gaseous ZrF4(SMe2), name: (dimethyl sulfide)tetrafluorozirconium by G0W0@ωB97X-D3(BJ)//ωB97X-D3(BJ) (remark: not checked against measurements) -> binding energy of occupied level 7 (counted from the highest, with levels of like energy grouped) 15.1 eV, binding energy of occupied level 8 (counted from the highest, with levels of like energy grouped) 15.2 eV, binding energy of occupied level 9 (counted from the highest, with levels of like energy grouped) 15.7 eV, binding energy of occupied level 10 (counted from the highest, with levels of like energy grouped) 15.7 eV, binding energy of occupied level 11 (counted from the highest, with levels of like energy grouped) 15.9 eV, binding energy of occupied level 12 (counted from the highest, with levels of like energy grouped) 16.4 eV
gaseous Si2Br6, name: hexabromodisilane by G0W0@ωB97X-D3(BJ)//ωB97X-D3(BJ) -> binding energy of occupied level 7 (counted from the highest, with levels of like energy grouped) 13.8 eV, binding energy of occupied level 8 (counted from the highest, with levels of like energy grouped) 14.0 eV, binding energy of occupied level 9 (counted from the highest, with levels of like energy grouped) 16.6 eV, binding energy of occupied level 10 (counted from the highest, with levels of like energy grouped) 18.2 eV
gaseous PtCp(OH), name: (cyclopentadienyl)(hydroxo)platinum by G0W0@ωB97X-D3(BJ)//ωB97X-D3(BJ) (remark: not checked against measurements) -> binding energy of occupied level 7 (counted from the highest, with levels of like energy grouped) 12.2 eV, binding energy of occupied level 8 (counted from the highest, with levels of like energy grouped) 13.6 eV, binding energy of occupied level 9 (counted from the highest, with levels of like energy grouped) 14.0 eV, binding energy of occupied level 10 (counted from the highest, with levels of like energy grouped) 14.1 eV, binding energy of occupied level 11 (counted from the highest, with levels of like energy grouped) 15.0 eV, binding energy of occupied level 12 (counted from the highest, with levels of like energy grouped) 16.0 eV
gaseous SiMe2I, name: iododimethylsilicon by G0W0@ωB97X-D3(BJ)//ωB97X-D3(BJ) (remark: not checked against measurements) -> binding energy of occupied level 7 (counted from the highest, with levels of like energy grouped) 11.8 eV, binding energy of occupied level 8 (counted from the highest, with levels of like energy grouped) 14.4 eV, binding energy of occupied level 9 (counted from the highest, with levels of like energy grouped) 14.9 eV, binding energy of occupied level 10 (counted from the highest, with levels of like energy grouped) 15.4 eV, binding energy of occupied level 11 (counted from the highest, with levels of like energy grouped) 16.0 eV, binding energy of occupied level 12 (counted from the highest, with levels of like energy grouped) 21.0 eV
gaseous MoCpH(CO), name: carbonyl(cyclopentadienyl)hydridomolybdenum by G0W0@ωB97X-D3(BJ)//ωB97X-D3(BJ) (remark: not checked against measurements) -> binding energy of occupied level 7 (counted from the highest, with levels of like energy grouped) 13.9 eV, binding energy of occupied level 8 (counted from the highest, with levels of like energy grouped) 14.1 eV, binding energy of occupied level 9 (counted from the highest, with levels of like energy grouped) 17.2 eV, binding energy of occupied level 10 (counted from the highest, with levels of like energy grouped) 17.9 eV, binding energy of occupied level 11 (counted from the highest, with levels of like energy grouped) 18.3 eV, binding energy of occupied level 12 (counted from the highest, with levels of like energy grouped) 22.9 eV
gaseous Ti(NEt2)4, name: tetrakis(diethylamido)titanium by G0W0@ωB97X-D3(BJ)//ωB97X-D3(BJ) (remark: not checked against measurements) -> binding energy of occupied level 7 (counted from the highest, with levels of like energy grouped) 12.1 eV, binding energy of occupied level 8 (counted from the highest, with levels of like energy grouped) 12.4 eV, binding energy of occupied level 9 (counted from the highest, with levels of like energy grouped) 12.8 eV, binding energy of occupied level 10 (counted from the highest, with levels of like energy grouped) 13.1 eV, binding energy of occupied level 11 (counted from the highest, with levels of like energy grouped) 13.3 eV, binding energy of occupied level 12 (counted from the highest, with levels of like energy grouped) 13.8 eV
gaseous HCNH, name: iminomethyl radical by G0W0@ωB97X-D3(BJ)//ωB97X-D3(BJ) (remark: not checked against measurements) -> binding energy of occupied level 7 (counted from the highest, with levels of like energy grouped) 20.4 eV, binding energy of occupied level 8 (counted from the highest, with levels of like energy grouped) 21.1 eV, binding energy of occupied level 9 (counted from the highest, with levels of like energy grouped) 29.2 eV
gaseous CH2F, name: fluoromethyl radical by G0W0@ωB97X-D3(BJ)//ωB97X-D3(BJ) (remark: not checked against measurements) -> binding energy of occupied level 7 (counted from the highest, with levels of like energy grouped) 18.2 eV, binding energy of occupied level 8 (counted from the highest, with levels of like energy grouped) 22.4 eV, binding energy of occupied level 9 (counted from the highest, with levels of like energy grouped) 23.5 eV, binding energy of occupied level 10 (counted from the highest, with levels of like energy grouped) 38.6 eV
gaseous GeH(NH2)3, name: triaminogermane by G0W0@ωB97X-D3(BJ)//ωB97X-D3(BJ) -> binding energy of occupied level 7 (counted from the highest, with levels of like energy grouped) 16.2 eV, binding energy of occupied level 8 (counted from the highest, with levels of like energy grouped) 16.6 eV, binding energy of occupied level 9 (counted from the highest, with levels of like energy grouped) 18.1 eV
gaseous WCl3(NH2), name: amidotrichlorotungsten by G0W0@ωB97X-D3(BJ)//ωB97X-D3(BJ) (remark: not checked against measurements) -> binding energy of occupied level 7 (counted from the highest, with levels of like energy grouped) 12.1 eV, binding energy of occupied level 8 (counted from the highest, with levels of like energy grouped) 12.4 eV, binding energy of occupied level 9 (counted from the highest, with levels of like energy grouped) 12.5 eV, binding energy of occupied level 10 (counted from the highest, with levels of like energy grouped) 12.6 eV, binding energy of occupied level 11 (counted from the highest, with levels of like energy grouped) 13.0 eV, binding energy of occupied level 12 (counted from the highest, with levels of like energy grouped) 13.4 eV
gaseous WO2F2, name: difluorodioxotungsten by G0W0@ωB97X-D3(BJ)//ωB97X-D3(BJ) (remark: not checked against measurements) -> binding energy of occupied level 7 (counted from the highest, with levels of like energy grouped) 17.1 eV, binding energy of occupied level 8 (counted from the highest, with levels of like energy grouped) 17.9 eV, binding energy of occupied level 9 (counted from the highest, with levels of like energy grouped) 29.6 eV, binding energy of occupied level 10 (counted from the highest, with levels of like energy grouped) 37.7 eV
gaseous Si(NHSiMe3), name: (trimethylsilylamido)silicon by G0W0@ωB97X-D3(BJ)//ωB97X-D3(BJ) (remark: not checked against measurements) -> binding energy of occupied level 7 (counted from the highest, with levels of like energy grouped) 11.7 eV, binding energy of occupied level 8 (counted from the highest, with levels of like energy grouped) 13.1 eV, binding energy of occupied level 9 (counted from the highest, with levels of like energy grouped) 13.7 eV, binding energy of occupied level 10 (counted from the highest, with levels of like energy grouped) 14.0 eV, binding energy of occupied level 11 (counted from the highest, with levels of like energy grouped) 14.5 eV, binding energy of occupied level 12 (counted from the highest, with levels of like energy grouped) 14.8 eV
gaseous Mo(NtBu)(OH), name: (tert-butylimido)(hydroxo)molybdenum by G0W0@ωB97X-D3(BJ)//ωB97X-D3(BJ) (remark: not checked against measurements) -> binding energy of occupied level 7 (counted from the highest, with levels of like energy grouped) 12.2 eV, binding energy of occupied level 8 (counted from the highest, with levels of like energy grouped) 12.2 eV, binding energy of occupied level 9 (counted from the highest, with levels of like energy grouped) 12.2 eV, binding energy of occupied level 10 (counted from the highest, with levels of like energy grouped) 13.1 eV, binding energy of occupied level 11 (counted from the highest, with levels of like energy grouped) 13.9 eV, binding energy of occupied level 12 (counted from the highest, with levels of like energy grouped) 15.1 eV
gaseous Mo(CO)2(CNMe), name: dicarbonyl(methyl isocyanide)molybdenum by G0W0@ωB97X-D3(BJ)//ωB97X-D3(BJ) (remark: not checked against measurements) -> binding energy of occupied level 7 (counted from the highest, with levels of like energy grouped) 13.8 eV, binding energy of occupied level 8 (counted from the highest, with levels of like energy grouped) 14.2 eV, binding energy of occupied level 9 (counted from the highest, with levels of like energy grouped) 16.0 eV, binding energy of occupied level 10 (counted from the highest, with levels of like energy grouped) 17.1 eV, binding energy of occupied level 11 (counted from the highest, with levels of like energy grouped) 18.2 eV, binding energy of occupied level 12 (counted from the highest, with levels of like energy grouped) 24.4 eV
gaseous Au(CO), name: carbonylgold by G0W0@ωB97X-D3(BJ)//ωB97X-D3(BJ) (remark: not checked against measurements) -> binding energy of occupied level 7 (counted from the highest, with levels of like energy grouped) 15.8 eV, binding energy of occupied level 8 (counted from the highest, with levels of like energy grouped) 16.3 eV, binding energy of occupied level 9 (counted from the highest, with levels of like energy grouped) 16.8 eV, binding energy of occupied level 10 (counted from the highest, with levels of like energy grouped) 17.1 eV, binding energy of occupied level 11 (counted from the highest, with levels of like energy grouped) 19.8 eV, binding energy of occupied level 12 (counted from the highest, with levels of like energy grouped) 35.8 eV
gaseous Hf(NMe2)2(OiPr), name: bis(dimethylamido)(isopropoxo)hafnium by G0W0@ωB97X-D3(BJ)//ωB97X-D3(BJ) (remark: not checked against measurements) -> binding energy of occupied level 7 (counted from the highest, with levels of like energy grouped) 12.8 eV, binding energy of occupied level 8 (counted from the highest, with levels of like energy grouped) 13.0 eV, binding energy of occupied level 9 (counted from the highest, with levels of like energy grouped) 13.5 eV, binding energy of occupied level 10 (counted from the highest, with levels of like energy grouped) 13.7 eV, binding energy of occupied level 11 (counted from the highest, with levels of like energy grouped) 14.8 eV, binding energy of occupied level 12 (counted from the highest, with levels of like energy grouped) 15.2 eV